DFT results

Compound & Case & Method & Remark & Result \\
\hline
amorphous Ga-Zn oxide (Ga:Zn = 1:5) & Ga atom (neighbours O at 1.86, 1.87 and 1.88 Å; nearest metal Zn at 2.68 Å; 1.86 Å from the defect) with the most spin in its sphere at an O vacancy holding one H (charge 0; as H on metal; the missing O was bonded to 1 Ga and 3 Zn; nearest metals Zn at 1.6 Å, Ga at 1.9 Å, Zn at 2.3 Å, Zn at 2.3 Å and Ga at 3.2 Å) & LAK on r2SCAN geometries & a learned potential made the glass; it may ionize in a larger cell; this form is never the stable one in HSE06 & local s spin magnetization inside the PAW sphere 0.142 electrons; on-site p spin magnetisation within the PAW radius 0.108 electrons; d spin density integrated over the atom's PAW sphere -0.001 electrons \\
a-In-Zn-O (cation ratio In:Zn = 5:1) & H atom (neighbours In at 1.86 Å (which has 4 O), In at 2.17 Å (4 O), In at 2.43 Å (4 O); nearest O at 2.88 and 3.04 Å) at an O vacancy holding one H (charge 0; as H on metal; the missing O was bonded to 3 In; nearest metals In at 2.1 Å, In at 2.1 Å, In at 2.2 Å, In at 3.1 Å and Zn at 3.5 Å) & r²SCAN & a learned potential made the glass; the structure isn't a minimum in HSE06; it may ionize in a larger cell; this form is never the stable one in HSE06 & local s spin magnetization inside the PAW sphere 0.010 electrons \\
amorphous In-Ga-Zn oxide (In:Ga:Zn = 4:2:3) & Zn atom (neighbours O at 1.92, 2.01 and 2.14 Å; nearest metal Zn at 2.68 Å; 3.04 Å from the defect) with the most spin in its sphere at an O vacancy holding one H (charge 0; as H on metal; the missing O was bonded to 3 In; nearest metals In at 2.0 Å, In at 2.0 Å, In at 2.3 Å, Zn at 2.8 Å and Zn at 3.0 Å) & HSE06 on r2SCAN geometries & a learned potential made the glass; it may ionize in a larger cell; this form is never the stable one in HSE06 & local s spin magnetization inside the PAW sphere 0.118 electrons; on-site p spin magnetisation within the PAW radius 0.065 electrons; d spin density integrated over the atom's PAW sphere -0.004 electrons \\
a-In-Zn-O (cation ratio In:Zn = 1:2) & Zn atom (neighbours O at 1.92, 1.93 and 1.95 Å; nearest metal In at 2.86 Å; 1.81 Å from the defect) at an O vacancy with one H 2.4 Å away (charge 0; as H on metal; the missing O was bonded to 2 In and 1 Zn; the metals nearest to the vacant site are In at 1.8 Å, Zn at 1.8 Å, In at 2.4 Å, In at 3.1 Å and Zn at 3.7 Å) & LAK on r2SCAN geometries & a learned potential made the glass; this form is never the stable one in HSE06 & local s spin magnetization inside the PAW sphere 0.023 electrons; on-site p spin magnetisation within the PAW radius 0.046 electrons; d spin density integrated over the atom's PAW sphere 0.014 electrons \\